{"compound": "SrO-terminated tetragonal SrTiO3(001), initially bare, with 9.9 O per nm² each replaced by 2 F", "system": "lateral cell area of 1.21 nm²", "method": "r²SCAN+rVV10", "remark": "a rebuilt layer, which a real surface needn't reach", "mean Bader charge on the unmodified surface, lifted Sr bonded to 6 added F [e]": 1.61, "mean q_Bader(Sr) after modification, lifted surface Sr bonded to 6 added F atoms [e]": 1.73}